Simulation summary

According to HSEsol, hcp Tm [P6₃/mmc, hexagonal] (remark: 4f moments left out) has a μ_spin(Tm) of 0.36 Bohr magnetons. Measurements on Tm (P63/mmc) find an ordered moment of 7 μB (hexagonal, for Tm, neutron diffraction). At the HSE06 hybrid DFT level, rocksalt TmTe [Fm3̄m, cubic] (4f electrons not frozen in the core) shows a μ_spin(Tm) of 1.02 Bohr magnetons.